Calculated properties

Within r2SCAN meta-GGA, orthorhombic MnHfSi (No. 62) is found to have a g(E_F) of 0.24 per eV per atom.

tetragonal NbSrP (No. 129) was studied in r²SCAN+rVV10, where its free-carrier plasma energy without interband screening equals 2.51 eV, its minimum Drude plasma frequency over polarization directions equals 0.94 eV, its lowest bulk plasmon energy equals 14.92 eV, its solar absorptance of an opaque sample equals 57 %, its visible light transmission (VLT) through a 10 nm film equals 37 % and its spectral width of the hyperbolic regime equals 0.23 eV.

Within HSE06 hybrid DFT, orthorhombic PbCd₂Rb₄Ge (No. 38) is found to have a calculated E_g of 0.47 eV.

Within r²SCAN+rVV10, monoclinic C₁₀H₁₂N₂O₆S₂ (No. 14) is found to have a c-axis electron effective mass of 0.74 m₀ and a b-axis electron effective mass of 4.2 m₀.

tetragonal VAg₂CsO₄ (No. 121) was studied in r2SCAN meta-GGA, where its ΔE_f equals -1.62 eV per atom.

Within r2SCAN meta-GGA, monoclinic Sc₂CeLi₂Se₆ (No. 12) is found to have a cell volume per atom of 23.8 A^3/atom.

Ti2TaMo3 (Cmmm) was studied in r2SCAN meta-GGA, where its electric field gradient (EFG) V_zz at titanium nuclei equals -0.30 ×10²¹ V/m², its EFG asymmetry parameter η at the Ti site equals 0.68, its abs(C_Q) for Ti equals 1.81 MHz, its highest nuclear quadrupole resonance frequency of titanium equals 0.368 MHz, its electric field gradient (EFG) V_zz at tantalum nuclei equals -3.32 ×10²¹ V/m² and its EFG asymmetry parameter η at the Ta site equals 0.38.

monoclinic FeHf₂Ge₂ (No. 12) was studied in r2SCAN meta-GGA, where its average QTAIM charge of Hf equals 1.42 e, its average QTAIM charge of Fe equals -0.30 e and its average QTAIM charge of Ge equals -1.27 e.

tetragonal Sn₂TaTi₅ (No. 139) was studied in r2SCAN meta-GGA, where its Ti–Ta nearest-neighbor distance equals 2.84 Å, its smallest titanium–titanium separation d_min equals 2.84 Å and its Ti–Sn nearest-neighbor distance equals 2.91 Å.

monoclinic InRh₂As (No. 14) was studied in r2SCAN meta-GGA, where its free-carrier plasma frequency equals 3.34 eV, its rms Fermi velocity ⟨v_F²⟩^(1/2) equals 4.12 ×10⁵ m/s, its interconnect figure of merit ρλ equals 20.0 ×10⁻¹⁶ Ω m², its minimum plasma energy ħω_p equals 2.25 eV, its maximum plasma frequency equals 4.44 eV and its ρλ along the most favorable axis equals 12.0 ×10⁻¹⁶ Ω m².

Within HSE06 hybrid DFT, Ba2ZnPuS5 (Cmc21) is found to have a calculated min. direct gap of 1.65 eV.

Within r²SCAN+rVV10, tetragonal Mg₂K₂RbCl₇ (No. 139) is found to have an energy above the convex hull of 7 meV per atom, a cohesive energy per atom of 3.58 eV per atom and a mass per unit volume of 2.47 g/cm³.